Within r²SCAN, Mg4PtAu in P4/mmm is found to have a L* (CIELAB colour) of 89, a CIELAB a* of 2, a b* of -2 and a CIELAB chroma of 2.

Within r²SCAN, Mo$_{3}$CrGa$_{2}$C$_{2}$ in P3m1 is found to have a L* (CIELAB colour) of 75, a CIELAB a* of 1, a b* of 2 and a CIELAB chroma of 2.

Within r²SCAN, La$_{2}$YCu$_{2}$Ga$_{2}$ in R$\bar{3}$m is found to have a L* (CIELAB colour) of 83, a CIELAB a* of -1, a b* of 8 and a CIELAB chroma of 8.

Sc$_{2}$MgAu$_{3}$ in P4/mmm was studied in r²SCAN, where its L* (CIELAB colour) equals 79, its CIELAB a* equals 4, its b* equals 16 and its CIELAB chroma equals 16.

Within r²SCAN, NbMnRuSi in F$\bar{4}$3m is found to have a L* (CIELAB colour) of 81, a CIELAB a* of -1, a b* of 1 and a CIELAB chroma of 2.

PdCuGa$_{5}$ in C2/c was studied in r²SCAN, where its L* (CIELAB colour) equals 88, its CIELAB a* equals 1, its b* equals 0.00 and its CIELAB chroma equals 1.

Within r²SCAN, Rh$_{3}$Ga in Pmmn is found to have a L* (CIELAB colour) of 84, a CIELAB a* of 2, a b* of 3 and a CIELAB chroma of 3.

Mo$_{2}$Rh$_{2}$Pt$_{5}$ in C2/m was studied in r²SCAN, where its L* (CIELAB colour) equals 88, its CIELAB a* equals 0.00, its b* equals 0.00 and its CIELAB chroma equals 0.00.

Mg$_{2}$Rh$_{4}$GaSn in P4/mmm was studied in r²SCAN, where its L* (CIELAB colour) equals 77, its CIELAB a* equals -3, its b* equals 5 and its CIELAB chroma equals 6.

Within r²SCAN, Ta$_{6}$MnAl in Pm$\bar{3}$ is found to have a L* (CIELAB colour) of 84, a CIELAB a* of 0.00, a b* of 5 and a CIELAB chroma of 5.

Within r²SCAN, Y3Ag2Zn in P4/mmm is found to have a L* (CIELAB colour) of 75, a CIELAB a* of 0.00, a b* of 13 and a CIELAB chroma of 13.

La$_{2}$Rh$_{2}$Cu in C2/c was studied in r²SCAN, where its L* (CIELAB colour) equals 77, its CIELAB a* equals 0.00, its b* equals 0.00 and its CIELAB chroma equals 0.00.